Simulation summary

When V_{O}^{0} (site 2 of 4) in Hf2SnSiO8 [Cmm2] (24-atom cell) is calculated with r2SCAN meta-GGA, the mean radial displacement of the defect's first coordination shell (positive outward) is -0.108 Å and the maximum change in position of a host atom is 0.629 Å. When V_{Te}^{0} (site 3 of 4) in ordered W0.25Mo0.75Te2 [Pmm2] (24-atom cell) is calculated with rev-vdW-DF2, the mean radial displacement of the defect's first coordination shell (positive outward) is -0.082 Å and the maximum change in position of a host atom is 0.102 Å. When V_{W}^{0} in tungsten mononitride (WN) [P63mc] (36-atom cell) is calculated with DFT (PBEsol), the mean radial displacement of the defect's first coordination shell (positive outward) is 0.048 Å and the maximum change in position of a host atom is 0.226 Å. When V_{Se}^{0} in Sr3SeTe2 [P-6m2] (24-atom cell) is calculated with r2SCAN meta-GGA, the mean radial displacement of the defect's first coordination shell (positive outward) is 0.025 Å and the maximum change in position of a host atom is 0.025 Å. We ran DFT (PBE) on V_{Cd}^{0} in BeCdSi2P4 [I-4] (32-atom cell) and found that its mean radial displacement of the defect's first coordination shell (positive outward) is -0.116 Å and its maximum change in position of a host atom is 0.130 Å. We ran r2SCAN meta-GGA on V_{Sn}^{0} (site 2 of 2) in AgCu5Sn2 [Pmm2] (32-atom cell) and found that its mean radial displacement of the defect's first coordination shell (positive outward) is -0.092 Å and its maximum change in position of a host atom is 0.140 Å. When V_{Mg}^{0} in Mg2ZnO3 [P-3m1] (24-atom cell) is calculated with DFT (PBE), the mean radial displacement of the defect's first coordination shell (positive outward) is 0.134 Å and the maximum change in position of a host atom is 0.159 Å. We ran DFT (PBE) on Cr_{Mo}^{0} (site 2 of 2) in Mo3CrN4 [P-6m2] (32-atom cell) (remark: doubtful) and found that its mean radial displacement of the defect's first coordination shell (positive outward) is -0.042 Å and its maximum change in position of a host atom is 0.055 Å. When a neutral Hf vacancy in HfZrO4 [P-4m2] (24-atom cell) is calculated with DFT (PBE), the mean radial displacement of the defect's first coordination shell (positive outward) is 0.111 Å and the maximum change in position of a host atom is 0.205 Å. When V_{B}^{0} (6-fold site) in α-rhombohedral boron (48-atom cell) is calculated with r2SCAN meta-GGA, the mean radial displacement of the defect's first coordination shell (positive outward) is -0.022 Å and the maximum change in position of a host atom is 0.239 Å. We ran r2SCAN meta-GGA on a neutral Cd vacancy in CdZn2S2Se [I-4m2] (30-atom cell) and found that its mean radial displacement of the defect's first coordination shell (positive outward) is -0.125 Å and its maximum change in position of a host atom is 0.142 Å. We ran DFT (PBEsol) on V_{Co}^{0} (site 1 of 2) in G-phase Zr6Co7Al16 (29-atom cell) and found that its mean radial displacement of the defect's first coordination shell (positive outward) is 0.011 Å and its maximum change in position of a host atom is 0.035 Å. When V_{Pt}^{0} in Pt2Si3 [P63/mmc] (40-atom cell) is calculated with DFT (PBE), the mean radial displacement of the defect's first coordination shell (positive outward) is -0.123 Å and the maximum change in position of a host atom is 0.712 Å. When V_{Mg}^{0} in MgScB4 [Pmmm] (24-atom cell) is calculated with DFT (PBEsol), the mean radial displacement of the defect's first coordination shell (positive outward) is 0.005 Å and the maximum change in position of a host atom is 0.054 Å. When In_{Zn}^{0} in IGZO (InGaZnO4) [R3m] (28-atom cell) is calculated with DFT (PBEsol), the mean radial displacement of the defect's first coordination shell (positive outward) is 0.085 Å and the maximum change in position of a host atom is 0.113 Å. We ran DFT (PBEsol) on V_{Ga}^{0} (next to 4 As) in ordered GaP0.25As0.75 [Amm2] (32-atom cell) and found that its mean radial displacement of the defect's first coordination shell (positive outward) is -0.308 Å and its maximum change in position of a host atom is 0.332 Å.